Compound & Functional & Remark & E$_{ads}$ (vs. isolated atom, negative = bound) [eV] \\
\hline
a single Ni adatom on bare Si(100), with buckled dimers (p(2×2)) & rev-vdW-DF2 & the same calculation in r2SCAN+rVV10 missed its lab check on metal adatoms; the adatom is metastable, as it's lower once it enters or rearranges the surface; it lies within the top layers, so is no ordinary adatom; the program warned about an electronic state & -4.193 \\